When the Fe-Pt-Ni compound Fe4PtNi (space group P6/mmm) (+2% (0001) biaxial strain, out-of-plane dimension fixed) is calculated with DFT-LDA, the density of states within about 0.2 eV of the Fermi level is 1.368 states/eV per atom, the spin polarisation near the Fermi level is 26.03 % and the largest spin moment on one atom is 1.998 μB.